[r2SCAN+rVV10] La2Ir2Ni (space group C2/m), Co_{Ir} defect, sublattice concentration 1/12: mean density of states in a window of roughly ±0.4 eV centred on EF = 0.629 states/eV per atom
[TM] Rh6SnSb (space group Fm-3m): mean density of states in a window of roughly ±0.4 eV centred on EF = 0.949 states/eV per atom
[HSE06+SOC] Rb2FeI4 (space group P21) (remark: doubtful): computed largest Eg near the Fermi energy = 3.271 eV
[DFT-r2SCAN] Sr2Pt3AgAl4 (space group P-4m2), La_{Sr} defect, sublattice concentration 1/8: mean density of states in a window of roughly ±0.4 eV centred on EF = 0.532 states/eV per atom
[MACE-MPA-0 (machine-learned potential)] ScMnFeB2 (space group I-4m2): polycrystalline shear modulus in the Voigt-Reuss-Hill approximation = 90.53 GPa, modulus of elasticity (Hill average) = 229.4 GPa, elastic stiffness c11 = 227.4 GPa, elastic stiffness c12 = 147.7 GPa, elastic stiffness c13 = 103.1 GPa, elastic stiffness c33 = 318.4 GPa
[WC] FeSi-type osmium monosilicide (remark: doubtful: it includes the strain energy of another functional's geometry): formation energy = -0.37 eV atom⁻¹ [measured: formation enthalpy = -65.2 kJ/mol (298 K)]
[DFT-HSE06] (001)-oriented rocksalt strontium polonide surface, film 13.5 angstroms in thickness: conduction band minimum below the vacuum level = 2.39 eV
[r2SCAN+rVV10] Zr2NbPt9 (space group P4/mmm), Fe substituting for Pt (site 2 of 4), 1 in 18: ΔE_sub = 1.54 eV
[DFT-r2SCAN] TaZn2 (space group P63/mmc), Ga_{Zn} defect (6-fold site), 4.17% Ga doping: length of lattice vector a = 5.003 Å, c lattice constant = 8.061 Å, average distance from the impurity site to the 6 nearest atoms = 2.538 Å, change in average atomic volume = 0.112 %
[DFT-PBEsol] Fr2KAgF6 (space group Fm-3m), Li_{i}⁰ defect, 30-site supercell (remark: doubtful: the average over energy may be far from the value at the Fermi level itself, and can even change the other way): mean density of states in a window of roughly ±0.4 eV centred on EF = 0.457 states/eV per atom
[DFT-PBEsol] (110)-oriented CrMnCoSi surface (space group F-43m), film 4.0 angstroms in thickness (remark: doubtful): vacuum work function = 4.73 eV
[evGW0@PBEsol] lithium orthotantalate (space group I-43m), V_{O}⁰ defect (next to 3 Li and 3 Ta), 32-site supercell: computed energy gap between occupied and unoccupied states = 3.597 eV
[DFT-HSE06] (010)-oriented Au4InSn2 surface (space group Pbam), film 10.4 angstroms in thickness: mean density of states in a window of roughly ±0.2 eV centred on EF = 0.290 states/eV per atom
[DFT-PBEsol] WCrB (space group Immm): volume per atom = 10.7 Å³/atom
[DFT-HSE06] MgZn6Se5Te2 (space group R3m): computed largest Eg near the Fermi energy = 1.232 eV, computed energy gap between occupied and unoccupied states = 1.232 eV
[r2SCAN+SOC] (11-20)-oriented ZrAuCu surface (space group P-6m2), film 6.7 angstroms in thickness: vacuum work function = 4.42 eV
[DFT-PBEsol] Cr5Fe3 (space group Cmmm), (010) surface, 9.9 Å film (remark: doubtful): mean density of states in a window of roughly ±0.2 eV centred on EF = 0.942 states/eV per atom, spin polarisation in the vicinity of the Fermi level = 5.32 %, max. atomic spin moment ms = 2.620 Bohr magnetons
[DFT-PBEsol] (110)-oriented Ta5Rh surface (space group P4/mmm), film 4.6 angstroms in thickness: vacuum work function = 4.51 eV
[DFT-r2SCAN] SnGe2SiTe5S3 (space group P1) (remark: doubtful): directionally averaged hole effective mass (harmonic mean) = 0.867 mₑ
[CAM-B3LYP] Ga7P6Sb (space group R3m), V_{Ga}⁰ defect (site 4 of 7), 42-site supercell (remark: doubtful): computed largest Eg near the Fermi energy = 0.308 eV, net magnetic moment of the simulation cell (spin only) = 1 Bohr magnetons
[DFT-r2SCAN] Ti5Se2S2 (space group C2/m): volume per atom = 17.3 Å³/atom
[DFT-r2SCAN] LaAl2Sn2 (space group Fmmm): volume per atom = 25.3 Å³/atom
[SevenNet-l3i5 (machine-learned potential)] (100)-oriented LaSc2Al2 surface (space group P4/mbm), film 17.0 angstroms in thickness: surface energy σ = 1.14 J m⁻²
[MS0] (100)-oriented HfNbAu surface (space group P4/nmm), film 3.4 angstroms in thickness (remark: doubtful: it includes the strain energy of another functional's geometry): surface energy σ = 2.10 J m⁻²